Pd-Zn compound PdZn8 (No. 139), substitutional Li impurity at the Zn site (Li_Zn) (next to 2 Pd and 10 Zn), site fraction 1/24; r2SCAN; a 8.153 Å; lattice parameter c 3.755 Å; mean dopant–neighbour distance over the 12 closest atoms 2.694 Å; ΔV_atom/V_atom -0.195 %